* NbB2 (R-3m): r2SCAN+rVV10 computed band gap 0.00 eV; vs lab value: NbB2 (phase not stated): band gap 0 eV (metallic, no gap)
* VMg₄SbAs₆ (Cm), on the lattice of Mg4VPAs6: DFT-HSE06 computed band gap 0.57 eV
* Cs4Br2IClF4 (Amm2): DD-PBE0 computed band gap 5.47 eV
* HgCu₂SiSe₄ (I-42m): DFT-HSE06 computed band gap 0.95 eV
* PtLa₂S (R-3m), on the lattice of La2PtSe: DFT-HSE06 computed band gap 0.00 eV
* Ti₂ZrLuP₂ (I4mm), -1.5% biaxial strain in the (001) plane: DFT-PBEsol computed band gap 0.00 eV
* Li₂NaSb (Fm-3m): DFT-HSE06 computed band gap 1.22 eV
* Ta₇Ni (P4/mmm): PBEsol+DMFT computed band gap 0.00 eV